Computed values

r²SCAN gives LuAP (LuAlO₃) (R3c, rhombohedral) a calculated Kane energy EP of the lowest direct interband transition of 3.15 eV.

r²SCAN predicts that Ta3W2Rh3Si4 (Pm) has a magnetic moment per atom of 0.00 Bohr magnetons per atom.

phonons alone in PBEsol, at 300 K predicts that ZrIn₃ (I4/mmm, tetragonal) has an electron mean free path at room temperature of 13.8 nm.

r²SCAN predicts that Sr₂AlSbO₆ (C2/m, monoclinic) has an average volume per atom of 11.7 Å³ per atom.

Boltzmann equation in PET-OMAD, on a structure that the potential relaxed and DFT didn't gives LiBaYO₃ (Cmcm, orthorhombic) (temperature: 300) a Λ50 at room temperature (phonon BTE, MLIP) of 7.3 nm.

r²SCAN gives KAcO₂ (P6₃/mmc, hexagonal) (remark: without LO-TO splitting) a highest Γ-point phonon frequency of 410 cm⁻¹.

r²SCAN predicts that PdTlSb (P2₁3, cubic) has a formation energy per atom of -0.16 eV/atom.

r2SCAN+rVV10 predicts that RbVCl₃F₃ (R3m, rhombohedral) has a ρ of 2.82 g/cm^3, a decomposition energy (negative if stable) of 53 meV atom⁻¹ and a cohesion energy of 3.85 eV/atom.

PBEsol predicts that Mo2N (P63/mmc) has a ρ of 9.65 g/cm^3 and a density of states at the Fermi level of 0.86 per eV per atom. Experimentally, Mo2N (fcc, Fm-3m) has a density of 9.46 g/cm³.

r²SCAN gives ScNi (Pm3̄m, cubic) a ρ of 5.53 g/cm^3, a decomposition energy (negative if stable) of -54 meV atom⁻¹, a cohesion energy of 4.81 eV/atom and a density of states at the Fermi level of 0.65 per eV per atom.

HSE06 gives RbNaHfO₃ (Cmcm, orthorhombic) a calculated smallest valence-to-conduction band separation at the same k-point of 5.41 eV.

HSE06 gives AgWO₃(OH)·H₂O (P2₁, monoclinic) a calculated smallest valence-to-conduction band separation at the same k-point of 3.20 eV.

HSE06 gives RhOCl (Pmmn) a calculated smallest valence-to-conduction band separation at the same k-point of 1.83 eV.

HSE06, on the structure from r2SCAN gives Sr₂Re₃O₁₂Cl (P1̄, triclinic) a high-frequency dielectric constant (HSE06) of 2.56.

r2SCAN+rVV10 predicts that InSeBr (Pmmn) (remark: or more) has a largest principal effective mass of holes of 50 m_e.

r²SCAN predicts that CsOsCl3 (P63/mmc) has a magnetic moment per atom of 0.00 Bohr magnetons per atom.